Simulation summary

Q: What does rev-vdW-DF2 give for GeSnC2 (P3m1)?
A: The average volume per atom is 13.7 Å^3/atom.